DFT results

According to r2SCAN+U, BeTi3B6O16 [R3m] has a bulk modulus B0 of 211 GPa.

According to r2SCAN, rhombohedral calcium subnitride [R-3m] has a ρ of 2.18 g/cc, an energy relative to competing phases of -80 meV atom⁻¹, an atomisation energy per atom of 3.89 eV/atom and a DOS at the Fermi level of 0.26 per eV per atom.

According to the Boltzmann equation for a metal (on r2SCAN's electron-phonon coupling, with PBEsol's spin-orbit correction), tetragonal HfScN2 [P4/mmm] has an electron λ_mfp (300 K, r2SCAN, any SOC correction applied) of 11.0 nm, a resistivity due to electron-phonon scattering at 300 K of 10.22 uOhm cm, an electrical resistivity of a square nanowire 8 nm wide at 300 K (r2SCAN, with any SOC correction) of 19.1 uOhm cm, a r2SCAN Drude scattering time τ of electrons at 300 K, including any SOC correction of 10.3 fs, a ρ_max/ρ_min over directions (r2SCAN, SOC-corrected where applicable) of 1.09 and a phonon-limited resistivity at 300 K along the most conductive direction (r2SCAN, with any spin-orbit correction) of 9.68 uOhm cm.

According to r2SCAN, trigonal LuNa7SeS [P3m1] has an average volume per atom of 33.2 Å^3/atom.

According to r2SCANh, KHI2 [R-3m] has an average volume per atom of 46.0 Å^3/atom.

According to r2SCAN+U, with HSE06's ε∞, orthorhombic WInO4 [Cmmm] has an ε(0) of 24.4.

According to r2SCAN+rVV10, Sc2MoOs3 [P-3m1] has a shear modulus G of 121 GPa and an elastic modulus (E) of 310 GPa.

At the r2SCAN+rVV10 level, tetragonal titanium nitride fluoride [P4/nmm] shows a ρ of 3.93 g/cc, an energy relative to competing phases of 38 meV atom⁻¹ and an atomisation energy per atom of 6.07 eV/atom.

At the r2SCAN+rVV10 level, the triclinic Ga2O2NCl5 (011) surface [P-1] shows a surface energy of 0.12 J/m^2.

At the r2SCAN level, the (10-13) surface of LuTaB4 [P6/mmm] shows a surface energy of 2.96 J/m^2.

At the r2SCAN level, orthorhombic Al3BeNi [Cmcm] (spin-orbit: if heavy) shows a phonon-limited resistivity at 300 K along the most conductive direction (r2SCAN, with any spin-orbit correction) of 8.12 uOhm cm, a ρ_max/ρ_min over directions (r2SCAN, SOC-corrected where applicable) of 1.71, a phonon contribution to the electrical resistivity at 77 K (Ziman formula) of 0.87 uOhm cm, a temperature coefficient of the phonon-limited resistivity at 300 K (r2SCAN, with any spin-orbit correction) of 0.424 % per K, a r2SCAN Drude scattering time τ of electrons at 300 K, including any SOC correction of 17.5 fs and a Drude plasma energy at the r2SCAN level, with any correction for the spin-orbit interaction of 5.29 eV.

At the Boltzmann equation in PET-MAD, on a structure that the potential relaxed and DFT didn't level, tetragonal Cu2BaO2 [I4_1/amd] (temperature: 300, grain: 50) shows an average phonon thermal conductivity at 300 K from Boltzmann transport with an ML potential of 2.48 W m-1 K-1, a lattice thermal conductivity (LTC) along the highest-LTC direction, MLFF-based BTE, 300 K of 2.80 W m-1 K-1, a lowest directional lattice thermal conductivity at 300 K from the Boltzmann transport equation with a machine-learning interatomic potential of 1.84 W m-1 K-1, a max/min LTC anisotropy at 300 K (MLIP-BTE) of 1.52, an average lattice thermal conductivity without isotope scattering at 300 K from the Boltzmann transport equation with a machine-learned interatomic potential of 2.49 W m-1 K-1 and a mean relative phonon linewidth at 300 K (BTE, machine-learning potential) of 4.66 %.

According to r2SCAN, trigonal Sc3SiTe2 [P-3m1] has a magnetic moment per atom of 0.00 μ_B/atom.

According to Boltzmann equation in r2SCAN+U, WSi2O6 [C2/c] (remark: without scattering by spins) has a κ_lat anisotropy ratio (max/min) at 300 K from BTE calculations using r2SCAN with a Hubbard U correction of 1.93, a lattice thermal conductivity along the least conductive direction at 300 K (BTE, r2SCAN+U) of 4.04 W m-1 K-1, a Tr(κph)/3 at 300 K from the phonon Boltzmann equation at the r2SCAN+U level of 5.66 W m-1 K-1 and an average κ_lat (r2SCAN+U, 300 K, grain size 50 nm) of 3.8 W m-1 K-1.

According to strained cells' levels (r2SCAN, without spin-orbit coupling), rhombohedral SnPbTe2 [R-3m] has a CBM deformation potential E_def of 2.9 eV.

At the r2SCAN level, the hexagonal In3Ir2RhZr3 (30-32) surface [P-62m] shows an electron work function of 4.12 eV.

At the r2SCAN+U level, CuIrO2 [R-3m] shows a magnetic moment per atom of 0.00 μ_B/atom.

According to r2SCAN, from the optical spectrum, cubic Al11Cu5Li16 [F-43m] has a Drude plasma frequency of 5.96 eV.

At the r2SCAN level, cubic Ru2NbEr [Fm-3m] shows a ΔHf of -0.43 eV/atom.

At the r2SCAN+rVV10, for the best-conducting or the mean polarisation level, orthorhombic Au2MgK2 [Immm] shows an energy of the first plasmon for the polarisation of highest conductivity or averaged over polarisations of 7.28 eV.

At the r2SCAN level, orthorhombic ScTe2 [Immm] shows a ρ of 6.03 g/cc, an energy relative to competing phases of 83 meV atom⁻¹, an atomisation energy per atom of 3.97 eV/atom and a DOS at the Fermi level of 0.27 per eV per atom.

According to r2SCAN0, orthorhombic Ba2HgB2O6 [Aea2] has an ε(0) of 7.0.

At the r2SCAN, at 300 K with vibrations level, chalcopyrite magnesium silicon arsenide shows an equilibrium volume at 300 K (r2SCAN + phonons) of 23.55 Å^3/atom.

At the r2SCAN, with independent particles level, cubic NiSr2O4 [Fd-3m] shows a thin-film extinction coefficient (k) at λ = 193 nm of 0.33 and a n_film(193 nm) of 1.65.

According to HSE06, Al2TiO5 [C2/c] has a calculated Eg^dir of 4.41 eV.

According to r2SCAN+rVV10, the cubic PbTi6Te (100) surface [Pm-3] has a surface energy of 1.74 J/m^2.

At the Boltzmann equation in PET-MAD, on a structure that the potential relaxed and DFT didn't level, orthorhombic sodium cuprate(III) [Cmcm] (temperature: 300) shows an average phonon thermal conductivity at 300 K from Boltzmann transport with an ML potential of 9.02 W m-1 K-1, a lattice thermal conductivity (LTC) along the highest-LTC direction, MLFF-based BTE, 300 K of 18.44 W m-1 K-1, a lowest directional lattice thermal conductivity at 300 K from the Boltzmann transport equation with a machine-learning interatomic potential of 4.05 W m-1 K-1, a max/min LTC anisotropy at 300 K (MLIP-BTE) of 4.55, an average lattice thermal conductivity without isotope scattering at 300 K from the Boltzmann transport equation with a machine-learned interatomic potential of 9.10 W m-1 K-1 and a mean relative phonon linewidth at 300 K (BTE, machine-learning potential) of 2.36 %.

At the r2SCAN level, the monoclinic Ca2MgC3O9 (11-1) surface [Cc] shows a surface energy of 0.79 J/m^2.

At the r2SCAN level, tetragonal Sn4As3Se [I4/mmm] shows a magnetic moment per atom of 0.00 μ_B/atom.

At the HSE06 level, tetragonal ordered Cu2Cd0.5Zn0.5O4 [I-4m2] shows a calculated electronic band gap of 2.36 eV.

At the r2SCAN+rVV10, from the Fermi surface level, cubic AlCa2GeO6 [Fm-3m] shows a mean plasma frequency of 2.59 eV.

At the r2SCAN+rVV10 level, SrCdHf2N4 [R-3m] shows a shear modulus G of 88 GPa and an elastic modulus (E) of 227 GPa.